{"formula": "Ni2Al3", "sg": "P-3m1", "case": "dissolved Cd, rich limits set by the pure elements or spontaneous vacancies, ignoring other compounds", "xc": "optB86b-vdW on r2SCAN geometries", "remark": "the same calculation in r2SCAN missed its lab check; this route is in doubt", "equilibrium activation energy of diffusion by Ni vacancies, from its most stable site (Ni-rich) [eV]": 6.18, "equilibrium activation energy of diffusion by Al vacancies, from its most stable site (Ni-rich) [eV]": 2.52, "equilibrium activation energy of diffusion by Ni vacancies, from its most stable site (Al-rich) [eV]": 2.47, "equilibrium activation energy of diffusion by Al vacancies, from its most stable site (Al-rich) [eV]": 3.96}